Calculations on a regular Si-O bond near the interface of monoclinic HfO2(001) on amorphous SiO2 (0.6 Å into the amorphous SiO2 from interface 1, total charge 0, reaction: Si-O + NH3 → Si-NH2 + H-O) with RPBE (remark: one path at one site in one model; the bonds that change differ from those named; more than one step, with one saddle converged; not checked against measurements) yield an apparent reaction barrier measured from the isolated neutral site and gaseous NH3 of 2.04 eV.